Computed values

We ran DD-r²SCAN on interstitial Rh in monoclinic HfO2 in P21/c (net spin 0 μB at charge +1 and 1 μB at charge 0) (remark: one charge is never the lowest (negative U); such values missed their lab check) and found that its Franck–Condon relaxation energy in charge state +1 after a vertical transition from charge state 0 is 1.72 eV, its S (q = +1, from the q = 0 geometry) is 65, its accepting-mode phonon energy ħΩ for charge state +1, along the +1/0 configuration coordinate is 23 meV, its Franck–Condon relaxation energy in charge state 0 after a vertical transition from charge state +1 is 1.49 eV, its S (q = 0, from the q = +1 geometry) is 59 and its accepting-mode phonon energy ħΩ for charge state 0, along the +1/0 configuration coordinate is 22 meV.